{"compound": "Co2As", "space_group": "Amm2", "method": "r2SCAN meta-GGA", "net moment [μB/atom]": 0.00}
{"compound": "orthorhombic Eu3InP3", "space_group": "Pnma, No. 62", "method": "r2SCAN+rVV10", "net moment [μB/atom]": 3.00}